| crystal | space group | case | method | mean atomic volume [Å³ per atom] |
|---|---|---|---|---|
| HgZnS2 | P3m1 | +0.8% biaxial strain in the (0001) plane | Stillinger-Weber (force field) | 22.5 |